When the aqueous cleavage of the Si-Si bond of Si(SiH3)(CH3)(OH)-SiH3 (a cluster model of silicon with carbon) by water (3 additional explicit water molecules, pure water, direct pathway without an adduct) is calculated with LC-ωPBE-D3(BJ)/SMD//B3LYP-D4 (remark: this method missed its lab check; the change with temperature is unreliable), the log10(k_Eyring/s⁻¹) per bond at 80 °C in pure water is -6.3 and the log10(k_Eyring/s⁻¹) per bond at 160 °C in pure water is -4.3.
When Re at the Σ11 (113)[1-10] symmetric tilt grain boundary in bcc Mo (substituting for Mo 3.7 Å from the boundary plane, one solute atom per 0.99 nm²) is calculated with DFT-r2SCAN (remark: this method missed its lab check), the solute binding energy relative to a substitutional site in bulk Mo, negative if bound is -0.12 eV.
We ran DFT (LDA) on wurtzite AlN with Sr on 4.17% of the cation sites and Sn on 4.17% of the cation sites (stress-free, one quasi-random Al44Sr2Sn2N48 cell) and found that its open-circuit LA velocity along c, v_L^D is 9.94 km/s.
When gaseous OiPr⁻ (singlet, anion of: isopropoxyl radical) is calculated with ωB97X-D3(BJ), the Hirshfeld charge on each CH3 group is -0.15 e, the q_Hirshfeld(CH group) is -0.12 e and the charge on the O atom from Hirshfeld population analysis (HPA) is -0.57 e.
We ran r2SCAN-D4//PBE0-D3(BJ) on the gas-phase reaction SeH(NMe2) → Se + HNMe2 (remark: not checked against measurements) and found that its reaction enthalpy ΔH_r at T = 298 K is 133.8 kJ mol⁻¹.
When tetrakis(ethylmethylamido)hafnium adsorbed on a full inhibitor layer of aniline (bound by aniline + OH* → C6H6N* + H2O; 4.2 per nm²) on amorphous HfO2 surface bearing 6.7 OH groups per nm² (supercell area of 1.19 nm²) is calculated with transition-state theory on ωB97M-V//r2SCAN+rVV10 (remark: not checked against measurements; crowded by its periodic images; one patch of a glass that a learned potential made; with estimated vibrations), the base-10 logarithm of the rate constant for desorption of the intact molecule in s⁻¹ at 150 °C is 10.3 and the base-10 logarithm of the rate constant for desorption of the intact molecule in s⁻¹ at 250 °C is 12.3.
We ran B3LYP-D4/C-PCM with no outer waters on [Ni(OH)4]2- in aqueous media (distorted tetrahedral, triplet) and found that its O–H bond length for the most positively charged H is 0.967 Å, its zero-point energy (ZPE) is 124.3 kJ mol⁻¹, its harmonic Ni–ligand symmetric stretching frequency is 438 cm-1 and its Ni coordination number is 4.
When a Zn atom (in C2H5Zn; bonded to C, and to 3 O of the surface) of reacted ZnEt2 (split into C2H5Zn (on O) and C2H5 (on Al)) on amorphous Al2O3 bearing 7.2 OH groups per square nanometer (surface coverage 0.45 nm⁻²) is calculated with PBEsol ΔSCF on r2SCAN+rVV10 geometries (remark: not checked against measurements; one small patch, and a learned potential made the glass; the surface is metastable, as it has a lower form; other products may be lower), the core-level Zn 2p3/2 binding-energy shift (relative to Zn bonded to 2 C in gaseous ZnEt2) is -1.72 eV.
When the nitrogen-on-oxygen substitutional defect in InGaZnO4 (amorphous) (on the oxygen site formerly bound to zinc at 1.97 Å, gallium at 2.01 Å and indium at 2.11 and 2.54 Å) is calculated with DFT-r2SCAN (remark: a learned potential made the glass; not checked against measurements, and a related check on crystals missed; the RPA puts such levels lower in energy; one site in one model), the (+1/−1) thermodynamic transition level below the conduction band edge is 0.67 eV.
When baddeleyite-type TiO2 with 4 Zr for Ti in 8 formula units (one quasi-random cell, stress-free) is calculated with DFT-PBEsol (remark: not checked against measurements; functionals give different forms of the baddeleyite-type cell; these methods wrongly put other TiO2 phases below rutile; the baddeleyite-type cell's phonons weren't tested), the energy relative to rutile is -114.0 meV per formula unit.
We ran DFT-r2SCAN on an extra In atom in OSG (SiCOH) with a methyl group on every Si (q = 0, average of the lowest-energy sites of the cells) (remark: not checked against measurements; the glass is a bond-switching model) and found that its solution energy referenced to bulk In is 2.15 eV and its solution energy relative to an isolated In atom is -0.24 eV.
When an O atom (bonded to 2 In and 1 Zn; 4.00 Å from the defect) at interstitial H (charge +1; as a hydroxyl; nearest metals Ga at 2.4 Å, Zn at 2.8 Å, In at 2.8 Å, In at 3.4 Å and In at 3.5 Å) in a-InGaZnO (In:Ga:Zn = 2:3:1) is calculated with DFT-r2SCAN (remark: such values missed their lab check; a learned potential made the glass), the NQCC C_Q for ¹⁷O is 4.18 MHz and the EFG tensor asymmetry is 0.32.
When the gas-phase dissociative ionization e⁻ + GeH2(PMe3) → GeH2 + PMe3⁺ + 2 e⁻ is calculated with B2GP-PLYP-D3(BJ)//ωB97X-D3(BJ) (remark: not checked against measurements), the thermochemical reaction threshold ΔE(0 K) is 9.22 eV.
We ran DFT-PBEsol on H atoms randomly occupying interstitial sites in aluminum (Fm-3m, cubic) (5.8 defects per 100 lattice sites) and found that its typical H–H nearest-neighbor distance is 4.53 Å, its typical distance d(H–Al) to the closest Al atom is 1.86 Å and its typical Al–Al nearest-neighbor distance is 2.79 Å.
We ran DFT-r2SCAN on the (0001) I1 intrinsic stacking fault in indium phosphide (P6_3mc, hexagonal) and found that its expansion normal to the fault plane is -0.009 Å and its electron potential-energy step across the fault, towards the cation face is -0.016 eV.
We ran DFT-r2SCAN on Co_i in ScAl7N8 (Cm, monoclinic) (atomically ordered alloy) and found that its Q_Bader(Co), q = +3 is 0.89 e, its Q_Bader(Co), q = +2 is 0.67 e, its Q_Bader(Co), q = +1 is 0.37 e, its Q_Bader(Co), q = 0 is -0.28 e and its Q_Bader(Co), q = -1 is -0.76 e.
When the As_Si-V_O complex in α-quartz silica (P3_221, trigonal) (total magnetic moment 1 μB for q = +2 and 0 μB for q = +1, metastable configuration at q = +1) is calculated with DD-r2SCAN (remark: it has rearranged away from the named sites; an unsure charge correction; such barriers missed their lab check, and real ones can be far lower), the E_b,p (classical, CC diagram, q = +1 before capture) is 0.46 eV and the Marcus hole-capture barrier, q = +1 is 0.30 eV.
When the loss of one H atom from adsorbed CH3CC to the Al/Rh-terminated RhAl(110) surface, leaving CH2CC* and H* is calculated with rev-vdW-DF2 (remark: this method missed its lab check), the activation barrier relative to the adsorbed reactant is 1.20 eV.
We ran TASK on r2SCAN geometries on Al-doped Si3Ge (P-4m2, 2.08% of Ge sites substituted, 2.5×10²⁰ cm⁻³) (neutral dopants arranged periodically in an ordered alloy, fixed undoped r2SCAN cell, without spin-orbit interaction) (remark: not checked against measurements) and found that its number of valence-band holes per acceptor is 1.
We ran PBE0-D3(BJ)//ωB97X-D3(BJ) on the dipolar dissociation (DD) channel e⁻ + HfCl3(NH3) → Cl⁻ + [HfCl2(NH3)]⁺ + e⁻ (gas phase) (remark: not checked against measurements) and found that its thermochemical reaction threshold ΔE(0 K) is 7.56 eV.
We ran RPBE//rev-vdW-DF2 on Al(N(CH3)2)2* on Al-terminated RuAl(100) (remark: the same calculation in rev-vdW-DF2 missed its lab check) and found that its energy of formation from Al(s), CH4(g), NH3(g) and H2(g) is 3.63 eV.
We ran r2SCAN+rVV10//rev-vdW-DF2 on the reaction Ni(EtCp)2* → Ni(EtCp)* + (EtCp)* on Ni/Si-terminated NiSi(111) (remark: this method puts whole depositions too far uphill) and found that its surface reaction energy ΔE, each adsorbate in its own cell is -3.13 eV.
When the Be + V system (two neutral atoms in free space) (head-on impact, CM-frame energies, lowest electronic state obtained) is calculated with scalar-relativistic LDA (remark: not checked against measurements), the internuclear separation at closest approach for E = 1000 eV is 0.2846 Å and the internuclear separation at closest approach for E = 3000 eV is 0.1656 Å.
When an O atom (bonded to 3 In and 1 Ga; 3.96 Å from the defect) at interstitial H (charge +1; as a hydroxyl; nearest metals In at 2.6 Å, Ga at 2.6 Å, In at 2.8 Å, In at 3.1 Å and In at 3.1 Å) in a-InGaZnO (In:Ga:Zn = 3:2:1) is calculated with DFT-r2SCAN (remark: not checked against measurements; a learned potential made the glass; includes a lasting rearrangement of the glass; without the cell's charged background, about 0.2 eV higher per unit of positive charge; with the core hole its sign may differ), the initial-state O 1s core-level shift (CLS) from the mean O binding energy in the defect-free film is 0.14 eV and the defect-induced initial-state shift in the O 1s binding energy of the same atom is -0.05 eV.
When an O atom (bonded to 3 Hf at 2.01 to 2.13 Å; 0.1 Å from the defect's centre; 4.3 Å into the amorphous HfO2 from the interface) at an O vacancy (charge +2; 4.2 Å into the amorphous HfO2 from the interface) in a stack of Si(001) with an overlayer of HfO2 is calculated with PBEsol ΔSCF on HSE06 geometries (remark: atoms' shifts narrowly missed their lab check; one small model of the interface; includes a wider rearrangement of the stack; atoms move off their sites; the defect has rebonded away from its first site; not converged with the cell's size), the O 1s BE shift vs. the same atom without the defect is 0.30 eV, the initial-state contribution to the O 1s core-level shift relative to the same atom without the defect is 0.38 eV and the final-state relaxation contribution to the O 1s BE shift vs. the same atom with no defect is -0.08 eV.
When the gas-phase dissociation InMe2(NH3)⁻ (in loosely held pieces) → InMe(NH3)⁻ (as loosely held pieces) + CH3 is calculated with ωB97M-V//ωB97X-D3(BJ) (remark: not checked against measurements), the dissociation energy D_0 is 2.29 eV.
When the dissociative attachment process e + LaCl2(NCO) → Cl + LaCl(NCO)⁻ in the gas phase is calculated with r2SCAN-D4//ωB97X-D3(BJ) (remark: not checked against measurements), the thermochemical reaction threshold ΔE(0 K) is 4.00 eV.
When Cu_Al in IrAl(110) (Al/Ir-terminated, site depth 4.4 Å) is calculated with RPBE on rescaled rev-vdW-DF2 geometries (remark: the same calculation in rev-vdW-DF2 missed its lab check on pure metals), the substitution energy of Cu for Al relative to bulk Cu and bulk Al is 2.01 eV.
We ran ωB97M-V/SMD//B3LYP-D4 with 12 explicit outer waters on aqueous [TiF(H2O)5]³⁺ (octahedral, singlet) and found that its summed IAO partial charge of the outer waters is 1.17 e.
We ran DFT-r2SCAN on a monolayer of GeSe isostructural with SnS (+2% armchair strain, transverse lattice parameter fixed, optimized from a polar starting geometry) (remark: not checked against measurements) and found that its valence band edge referenced to the upper vacuum level is -5.266 eV and its conduction-band minimum (CBM) measured from the upper-surface vacuum level is -3.340 eV.
We ran DFT-r2SCAN on polar orthorhombic Hf0.5Zr0.5O2 (space group 29) with cation-site Be at 3.12% and compensating O vacancies on 1.56% of the O sublattice (zero stress, single Zr16Hf15BeO63 SQS, homogeneous polarization switching via the tetragonal phase) (remark: not checked against measurements) and found that its ΔE_sw (switching barrier) is 40.7 meV per formula unit, its ΔE(reversed − initial), same dopant site occupancy is 18.1 meV per formula unit and its switched charge density along c divided by two (P_s) is 45.2 μC/cm2.
We ran r2SCAN+rVV10 on the reaction Si-C + NH3 → Si-NH2 + H-C of one molecule with one Si-C bond in non-crystalline silicon oxycarbide containing 9 atom % C but no H (simulation cell Si42C10O64) (for cleavage of one typical Si–C bond of length 1.89 Å, Si center bound to 3 O and 1 C, departing C bound to 4 Si, angles at C of 107°, 114° and 117° to the bond) (remark: the glass is a bond-switching model) and found that its change in zero-point energy from the isolated gas molecule and empty glass to the transition state is 0.08 eV and its zero-point vibrational energy correction to the reaction energy (isolated molecule and bare glass as reactants) is 0.13 eV.